DFT results

Task: estimate the DFT-r2SCAN result for Sr2LiNa3O4 (space group Cm) ((100) in-plane biaxial strain of -2%).
Answer: calculated band gap 3.5 eV

Q: What does DFT-PBEsol give for ZnCaO2 (space group P4/mmm)?
A: The elastic constant C33 is 184.6 GPa, the elastic constant C44 is 21.67 GPa, the Poisson's ratio (Hill average) is 0.308, the longitudinal speed of sound in a polycrystal is 6.324 km/s, the transverse speed of sound in a polycrystal is 3.333 km/s and the elastic Debye temperature is 483.3 K.

Q: What does DFT-PBEsol give for InAl3Mg2O8 (space group Cm) (constrained to the Mg2Al3GaO8 lattice)?
A: The calculated smallest direct gap is 3.761 eV.

Q: What does DFT-HSE06 give for Hg3Cd3Se2Te4 (space group Cm) (uniaxial [010] strain of +2.4%, laterally clamped)?
A: The calculated smallest direct gap is 0.587 eV.